| Crystal | Space group | Case | Method | Remark | net magnetization [μB/atom] |
|---|---|---|---|---|---|
| trigonal Fe₂Al | P3̄m1 | - | GAM | - | 1.68 |
| trigonal CoCu₂In₂ | P3m1 | - | WC | doubtful | 0.09 |
| rhombohedral FePtF₆ | R3̄ | - | r2SCAN+SOC | - | 0.50 |
| rhombohedral CoNbO₃ | R3̄ | - | HSE06 hybrid DFT | - | 0.00 |
| tetragonal FeNiZn₂ | P4/mmm | - | MS-PBEl | - | 0.60 |
| hexagonal vanadium(IV) selenide | P6₃/mmc | fixed VS₂ cell | rVV10 | - | 0.26 |
| Hf3VP4 | P3m1 | on the lattice of Hf3TiP4 | TM | - | 0.10 |
| rhombohedral RbCrF₆ | R3̄ | -3.6% biaxial strain parallel to (0001) | LDA+U | - | 0.12 |